{"compound": "CuPt2RhO6", "space_group": "Cmmm", "method": "r²SCAN+U", "absorptive part of the interband relative permittivity at 0.5 eV": 1.9, "absorptive part of the interband relative permittivity at 0.75 eV": 1.4, "absorptive part of the interband relative permittivity at 1 eV": 2.1, "absorptive part of the interband relative permittivity at 1.25 eV": 5.7, "absorptive part of the interband relative permittivity at 1.5 eV": 6.7, "absorptive part of the interband relative permittivity at 2 eV": 6.6}
{"compound": "Ba1 In1 Ni2", "space_group": "#194", "method": "DFT-r2SCAN", "absorptive part of the interband relative permittivity at 0.5 eV": 39, "absorptive part of the interband relative permittivity at 0.75 eV": 16, "absorptive part of the interband relative permittivity at 1 eV": 10, "absorptive part of the interband relative permittivity at 1.25 eV": 12, "absorptive part of the interband relative permittivity at 1.5 eV": 16, "absorptive part of the interband relative permittivity at 2 eV": 12}
{"compound": "Au4 Sn6 Sr1", "space_group": "#121", "method": "DFT-r2SCAN", "absorptive part of the interband relative permittivity at 0.5 eV": 96, "absorptive part of the interband relative permittivity at 0.75 eV": 75, "absorptive part of the interband relative permittivity at 1 eV": 66, "absorptive part of the interband relative permittivity at 1.25 eV": 48, "absorptive part of the interband relative permittivity at 1.5 eV": 37, "absorptive part of the interband relative permittivity at 2 eV": 26}
{"compound": "Li2 Nd2 Si3", "space_group": "#63", "method": "DFT-r2SCAN", "absorptive part of the interband relative permittivity at 3 eV": 14, "absorptive part of the interband relative permittivity at 5 eV": 9.1}